| Crystal | Method | Remark | ΔE_rxn (species adsorbed separately) [eV] |
|---|---|---|---|
| dissociation step *Rh(CH2CHCH)(CO)2 → *Rh(CO)2 + *CH2CHCH on the (100) facet of Rh | r2SCAN+rVV10//rev-vdW-DF2 | this method puts whole depositions too far uphill | -0.33 |